First-principles data

| compound | symmetry | system | method | remark | result | experimental value |
|---|---|---|---|---|---|---|
| Ge2Si7C | Imm2 | - | DFT-r2SCAN | - | a-axis length 3.715 angstrom; b-axis length 3.753 angstrom; c-axis lattice parameter 26.50 angstrom; D_calc 3.181 g/cm3; average nearest-neighbour interatomic distance 2.260 angstrom | - |
| Zn₄SnSeTe₄ | #139 | - | PET-MAD-S 1.6 (machine-learned potential) | - | incompressibility 55 GPa | - |
| MgFeCl6 | R-3 | spins alternating (10-10) planes | SOGGA | - | electronic density of states near the Fermi level (within about 0.4 eV) 0.509 states/eV per atom; largest on-site spin moment 1.669 Bohr magnetons | - |
| NbTa3Co7Cu | P3m1 | - | DFT-r2SCAN | - | electronic density of states near the Fermi level (within about 0.4 eV) 1.068 states/eV per atom; spin polarisation of the electronic states near the Fermi level -1.64 %; largest on-site spin moment 1.533 Bohr magnetons | - |
| NbVPt2 | P4/mmm | - | PET-OMat-S (machine-learned potential) | - | incompressibility 226 GPa | - |
| Sn8Ge7Si | P3m1 | +1% biaxial strain in the (11-20) plane | PET-OMat-S (machine-learned potential) | - | ΔE vs. the undeformed cell 1.673 meV atom⁻¹; average in-plane normal stress (+ tensile, − compressive) 0.889 GPa | - |
| Ni₃Co₄Pt | #25 | +2% (010) biaxial strain, out-of-plane dimension fixed | HISS | doubtful: the cells may be in different spin or electronic states, so their differences needn't come from the stated change | total magnetic moment per atom 1.4 μB per atom | - |
| InNaP | #2 | - | HLE16 | - | average electron effective mass 0.24 m₀ | - |
| ordered Cd₀.₂₅Hg₀.₇₅S₀.₅Te₀.₂₅Se₀.₂₅ | #38 | - | DFT-r2SCAN | - | a-axis length 4.353 angstrom; b-axis length 8.703 angstrom; c-axis lattice parameter 12.30 angstrom; D_calc 7.016 g/cm3; average nearest-neighbour interatomic distance 2.620 angstrom | - |
| ScCuBe₂Te₄ | #121 | - | SevenNet-l3i5 (machine-learned potential) | - | E_form -0.5 eV atom⁻¹ | - |
| CaZrNb2O8 | I-4m2 | - | DFT-PBEsol | - | photon energy at which the absorption coefficient reaches 10 μm⁻¹ 4.238 eV; reflectance at 589 nm 15.62 %; refractive index n (λ = 589 nm) 2.307; imaginary part of the refractive index at 589 nm 0.000; refractive index n (λ = 193 nm) 2.424; imaginary part of the refractive index at 193 nm 1.384 | - |
| Ti₂ZrNbO₈ | #89 | - | MN15 | doubtful | theoretical energy gap 3.7 eV | - |
| Ir₃MoSc₄ | #139 | - | DFT-PBEsol | - | D_calc 10.76 g/cm3; average nearest-neighbour interatomic distance 2.762 angstrom; a-axis length 4.506 angstrom; c-axis lattice parameter 12.96 angstrom; average distance from the Sc site to its 8 nearest neighbors 2.775 angstrom | - |
| AlMn | #123 | -2.25% [001] uniaxial strain, lateral dimensions fixed | DFT-r2SCAN | - | electronic density of states near the Fermi level (within about 0.2 eV) 0.503 states/eV per atom; average Fermi velocity 5.151 10⁵ m/s; spin polarisation of the electronic states near the Fermi level -46.10 %; largest on-site spin moment 2.725 Bohr magnetons; ΔE vs. the undeformed cell 2.828 meV atom⁻¹; uniaxial stress (tension positive) -3.437 GPa | unstrained AlMn (τ, P4/mmm): ordered moment 1.94 μB (for Mn) |
| PbInScCl₆ | #149 | uniaxial strain ∥ [0001]: +1% | DFT-HSE06 | - | theoretical direct gap E_g,dir 4.456 eV | - |
| Zn₂CdO₃ | #156 | - | DFT-r2SCAN | - | D_calc 6.077 g/cm3; average nearest-neighbour interatomic distance 1.996 angstrom; a-axis length 3.316 angstrom; c-axis lattice parameter 8.355 angstrom; average distance from the Cd site to its 4 nearest neighbors 2.171 angstrom | - |
| BiMgTlI₆ | #149 | - | MACE-MPA-0 (machine-learned potential) | - | incompressibility 11 GPa | - |
| Mg2NiCd | Fm-3m | on the lattice of Mg2NiCu | DFT-PBEsol | doubtful | Hill shear modulus 38.76 GPa; Young's modulus (Voigt–Reuss–Hill average) 106.3 GPa; Voigt-Reuss-Hill Poisson ratio ν_VRH 0.371 | - |
| normal spinel Mg2SnO4 | Fd-3m | - | DFT-HSE06 | - | average electron effective mass 0.31 m₀ | - |
| Ba2SrSn2O7 | I4/mmm | at 15 GPa | SevenNet-l3i5 (machine-learned potential) | - | mean atomic volume 14 Å3/atom | - |
| GaIn₅P₄Sb₂ | #6 | - | DFT-r2SCAN | - | a-axis length 7.418 angstrom; b-axis length 4.274 angstrom; c-axis lattice parameter 10.48 angstrom; D_calc 5.053 g/cm3; average nearest-neighbour interatomic distance 2.540 angstrom; cell angle beta (conventional cell) 90.05 deg | - |
| TaCo4Al3 | I4/mmm | - | SevenNet-l3i5 (machine-learned potential) | - | mean atomic volume 13 Å3/atom | - |
| S | #154 | - | GW (G₀W₀@PBE) | - | theoretical energy gap 3.7 eV | S (orthorhombic, Fddd): band gap 2.6 eV |
| CrFe3Te4 | P-43m | -3% biaxial strain in the (001) plane | DFT-PBEsol | - | ΔE vs. the undeformed cell 4.090 meV atom⁻¹; average in-plane normal stress (+ tensile, − compressive) -1.119 GPa | - |